At the DFT (PBEsol) level, orthorhombic Si₄CGe₃ (Amm2) shows an electronic density of states near the Fermi level (within about 0.2 eV) of 0.092 states/eV per atom.